Q: What does transition-state theory on r2SCAN+rVV10 (no better than guessing on published processes) give for the initial uptake of tricarbonyl(trimethylenemethane)ruthenium after the inhibitor (dimethylamino)trimethylsilane (100 Pa; a layer with a one-molecule gap in each cell wherever it stays) on bare Ru(0001) versus amorphous SiO2 with 4.1 Si-CH3 per nm² (precursor at 10 Pa) (remark: this method missed its lab check on sticking probabilities; first steps on ideal surfaces, not a film's selectivity; one patch of a glass that a learned potential made; the slab may have a lower form; this approach missed its lab check on selectivity; uptake on Ru(0001) may be too high; uptake on methylated SiO2 may be too low)?
A: The log10 of the uptake rate on Ru(0001) over that on methylated SiO2 (150 °C) is 19.5, the log10 of the uptake rate on Ru(0001) over that on methylated SiO2 (250 °C) is 16.2 and the log10 of the uptake rate on Ru(0001) over that on methylated SiO2 (350 °C) is 13.9.